DFT results

Calculations on the initial uptake of tetrakis(dimethylamido)hafnium after the inhibitor acetic acid (100 Pa; a layer with a one-molecule gap in each cell wherever it stays) on clean (110) surface of tungsten in comparison with amorphous Al2O3 bearing 7.2 OH per square nanometer (under 10 Pa of precursor) with transition-state theory on rev-vdW-DF2//r2SCAN+rVV10 (no better than guessing on published processes) (remark: this method missed its lab check on sticking probabilities; first steps on ideal surfaces, not a film's selectivity; one patch of a glass that a learned potential made; the slab has a lower form; this approach missed its lab check on selectivity; uptake on Al2O3 may be too low; uptake on W(110) is rough) yield a log10 uptake rate on W(110) minus log10 uptake rate on Al2O3 at 150 °C of -9.7 and a log10 uptake rate on W(110) minus log10 uptake rate on Al2O3 at 250 °C of -7.9.